Simulation summary

| Crystal | Symmetry | System | Functional | Remark | Result |
|---|---|---|---|---|---|
| Al3B5As8 | Pm | at 6 GPa | DFT (LDA) | - | electronic DOS in a window of about ±0.4 eV centered on the Fermi energy 0.222 states/eV per atom |
| Ge3Si3N8 | Pm | -0.8% biaxial strain in the (001) plane | PET-OMAD-S (machine-learned potential) | - | V/N 11 Å³/atom |
| CuZnSSe | P3m1 | -2% biaxial strain in the (10-10) plane | SevenNet-l3i5 (machine-learned potential) | - | energy relative to the unstrained structure 4.346 meV/atom; average in-plane stress (tensile positive) -1.673 GPa |
| Rb2SiF6 | Fm-3m | -1% uniaxial strain along [111] | DFT-PBEsol | - | energy relative to the unstrained structure 0.138 meV/atom; longitudinal stress in uniaxial tension (+) or compression (−) -0.211 GPa |
| ZrTi3O8 | P2 | +0.8% uniaxial strain along [001] | rigid-ion Morse (force field) | - | energy relative to the unstrained structure 0.650 meV/atom; longitudinal stress in uniaxial tension (+) or compression (−) 2.398 GPa |
| In2SbCl | Pmn2_1 | - | PET-OMat-S (machine-learned potential) | without LO-TO splitting | top zone-centre optical mode 201 cm⁻¹ |
| CoSnH3 | Cmcm | - | PBE+D3(BJ) | - | lattice parameter along the a axis 3.237 Å; unit-cell parameter b 13.18 Å; cell length c 4.684 Å; ρ 6.006 g/cc; mean distance to the closest neighbouring atom 1.482 Å |
| Y6ScInN8 | P2/m | - | PET-OMat-S (machine-learned potential) | - | V/N 14 Å³/atom |
| FeCo3PdNi3 | P-4m2 | -2.4% uniaxial strain along [001] | PW91 | - | net magnetization 1.2 μB/atom |
| ZnCd | Fd-3m | - | PET-OMat-S (machine-learned potential) | without LO-TO splitting | top zone-centre optical mode 110 cm⁻¹ |
| SiGe3O8 | Immm | +3% biaxial strain in the (001) plane, other dimensions held | DFT-PBEsol | - | mean distance to the closest neighbouring atom 1.874 Å; shortest center-to-vertex distance in the O coordination polyhedron 1.811 Å; longest O–X distance (X = first-shell neighbor) 1.935 Å |
| In2GaAlO6 | R3 | - | DFT-PBE | - | orientationally averaged effective hole mass (harmonic average) 1.774 m0 |
| MgDyCr | Pnma | - | DFT-PBE | 4f levels left out | computed k-mesh bandgap (can be wider than the actual bandgap, values under 0.1 eV given as 0) 0.00 eV |
| Cu2ZnTiS4 | I-42m | - | DFT-r2SCAN | - | elastic modulus C33 102.6 GPa; elastic modulus C44 29.32 GPa |
| hcp Fe | P63/mmc | +3% uniaxial strain along [11-20] | DFT-r2SCAN | doubtful | electronic DOS in a window of about ±0.2 eV centered on the Fermi energy 1.219 states/eV per atom; mean Fermi speed 3.615 10⁵ m/s |
| MgCu2-type SrAl2 | Fd-3m | - | PW91 | doubtful: it includes the strain energy of another functional's geometry | heat of formation -0.3 eV/atom |